reaction Ru(C2H5)Cp(CO)2* + O* → Ru(C2H5)Cp(CO)* + CO2* on Ru(10-15) | harmonic transition-state theory on optB88-vdW//rev-vdW-DF2 (remark: the same calculation in rev-vdW-DF2 missed its lab check on barriers; a lower path, on which other bonds change too, may exist; a much lower path may exist) | log10 of the forward rate constant in s⁻¹ (200 °C, per site at unit coverages) -9.4 | log10 of the forward rate constant in s⁻¹ (300 °C, per site at unit coverages) -5.4 | log10 of the forward rate constant in s⁻¹ (400 °C, per site at unit coverages) -2.6 | log10 of the backward rate constant in s⁻¹ (300 °C, per site at unit coverages) -11.9
the reaction CH3CHCH2* → CH3CCH2* + H* on N-terminated ε-TaN(10-11) | harmonic transition-state theory on RPBE//rev-vdW-DF2 | log10 of the forward rate constant in s⁻¹ (200 °C) 7.2 | log10 of the forward rate constant in s⁻¹ (300 °C) 8.3 | log10 of the forward rate constant in s⁻¹ (400 °C) 9.1 | log10 of the backward rate constant in s⁻¹ (300 °C, per site at unit coverages) 4.0 | log10 of the reaction probability per collision from the gas (300 °C) -1.7
formation of Mo(NH)(CO)* and H* from Mo(NH2)(CO)* on the Mo/N-terminated β-Mo2N(001) slab | harmonic transition-state theory on r2SCAN+rVV10//rev-vdW-DF2 (remark: the same calculation in rev-vdW-DF2 missed its lab check on barriers) | log10 of the forward rate constant in s⁻¹ (200 °C) 0.9 | log10 of the forward rate constant in s⁻¹ (300 °C) 3.1 | log10 of the forward rate constant in s⁻¹ (400 °C) 4.6 | log10 of the backward rate constant in s⁻¹ (300 °C, per site at unit coverages) 1.5
dissociation of adsorbed RuO3 into RuO2* and O* on Al-terminated RuAl(100) | harmonic transition-state theory on rev-vdW-DF2 (remark: this method missed its lab check on barriers) | log10 of the forward rate constant in s⁻¹ (200 °C) 9.9 | log10 of the forward rate constant in s⁻¹ (300 °C) 10.4 | log10 of the forward rate constant in s⁻¹ (400 °C) 10.9 | log10 of the backward rate constant in s⁻¹ (300 °C, per site at unit coverages) 1.9 | log10 of the reaction probability per collision from the gas (300 °C) 0.0